{"compound": "Ba2 Bi4 Mg1 Zn1", "space_group": "I-4m2", "method": "r²SCAN+rVV10", "Bi 6p electron count per atom (filled states)": 4.2, "barycentre of the filled part of the Bi 6p band referenced to the Fermi energy [eV]": -2.06}
{"compound": "DyRuGa3", "space_group": "Pm-3m", "method": "r2SCAN meta-GGA", "Dy 5d electron count per atom (filled states)": 2.4, "barycentre of the filled part of the Dy 5d band referenced to the Fermi energy [eV]": -2.73, "Ru 4d electron count per atom (filled states)": 7.4, "barycentre of the filled part of the Ru 4d band referenced to the Fermi energy [eV]": -2.09, "Ga 4s electron count per atom (filled states)": 1.0, "barycentre of the filled part of the Ga 4s band referenced to the Fermi energy [eV]": -6.63}
{"compound": "Cr1 Sb2 Ti8", "space_group": "Immm", "method": "r2SCAN meta-GGA", "Ti 3d electron count per atom (filled states)": 3.0, "barycentre of the filled part of the Ti 3d band referenced to the Fermi energy [eV]": -1.48, "Cr 3d electron count per atom (filled states)": 5.3, "barycentre of the filled part of the Cr 3d band referenced to the Fermi energy [eV]": -1.67, "Sb 5s electron count per atom (filled states)": 1.5, "barycentre of the filled part of the Sb 5s band referenced to the Fermi energy [eV]": -10.80}
{"compound": "Gd3Ni6Al2", "space_group": "Im-3m", "method": "r2SCAN meta-GGA", "Al 3p electron count per atom (filled states)": 2.3, "barycentre of the filled part of the Al 3p band referenced to the Fermi energy [eV]": -3.15}
{"compound": "La2 Pd1 Se3", "space_group": "Pnma", "method": "r²SCAN+rVV10", "La 5d electron count per atom (filled states)": 1.8, "La 4f electron count per atom (filled states)": 0.2, "centroid of the occupied La 4f PDOS (E_VBM = 0) [eV]": -1.75, "Pd 4d electron count per atom (filled states)": 9.3, "centroid of the occupied Pd 4d PDOS (E_VBM = 0) [eV]": -2.26, "Se 4p electron count per atom (filled states)": 4.5}
{"compound": "Rb4 Sc1 Te8 Y3", "space_group": "R-3m", "method": "r²SCAN+rVV10", "Rb 4p electron count per atom (filled states)": 6.0, "centroid of the occupied Rb 4p PDOS (E_VBM = 0) [eV]": -11.29, "Y 4d electron count per atom (filled states)": 1.8, "Sc 3d electron count per atom (filled states)": 1.6, "centroid of the occupied Sc 3d PDOS (E_VBM = 0) [eV]": -1.83, "Te 5s electron count per atom (filled states)": 1.7}
{"compound": "Li2 Na1 S4 V1", "space_group": "I-42m", "method": "r2SCAN meta-GGA", "V 3d electron count per atom (filled states)": 3.6, "centroid of the occupied V 3d PDOS (E_VBM = 0) [eV]": -2.23, "S 3p electron count per atom (filled states)": 4.8, "centroid of the occupied S 3p PDOS (E_VBM = 0) [eV]": -1.67}
{"compound": "alpha-WSi2", "method": "r2SCAN meta-GGA", "W 5d electron count per atom (filled states)": 5.5, "barycentre of the filled part of the W 5d band referenced to the Fermi energy [eV]": -3.43, "Si 3p electron count per atom (filled states)": 2.7, "barycentre of the filled part of the Si 3p band referenced to the Fermi energy [eV]": -5.19}
{"compound": "Sr4Ni3C5", "space_group": "C2/m", "method": "r2SCAN meta-GGA", "Ni 3d electron count per atom (filled states)": 8.8, "barycentre of the filled part of the Ni 3d band referenced to the Fermi energy [eV]": -2.06, "C 2p electron count per atom (filled states)": 3.5, "barycentre of the filled part of the C 2p band referenced to the Fermi energy [eV]": -4.74}
{"compound": "Ca2 In3 Pt2 Sn1", "space_group": "Cm", "method": "r2SCAN meta-GGA", "Sn 5s electron count per atom (filled states)": 1.4, "barycentre of the filled part of the Sn 5s band referenced to the Fermi energy [eV]": -7.68, "Sn 5p electron count per atom (filled states)": 3.0, "barycentre of the filled part of the Sn 5p band referenced to the Fermi energy [eV]": -3.16}
{"compound": "C9H3Cl3N4O5", "space_group": "P2_1", "method": "r²SCAN+rVV10", "C 2p electron count per atom (filled states)": 2.5, "centroid of the occupied C 2p PDOS (E_VBM = 0) [eV]": -4.76, "H 1s electron count per atom (filled states)": 0.6, "centroid of the occupied H 1s PDOS (E_VBM = 0) [eV]": -5.34, "O 2p electron count per atom (filled states)": 4.3, "centroid of the occupied O 2p PDOS (E_VBM = 0) [eV]": -3.26}
{"compound": "PaS2Cl", "space_group": "Cmcm", "method": "r²SCAN+rVV10", "Pa 6d electron count per atom (filled states)": 2.6, "Pa 5f electron count per atom (filled states)": 1.6, "centroid of the occupied Pa 5f PDOS (E_VBM = 0) [eV]": -2.38, "S 3p electron count per atom (filled states)": 4.3, "centroid of the occupied S 3p PDOS (E_VBM = 0) [eV]": -2.76, "Cl 3p electron count per atom (filled states)": 5.2}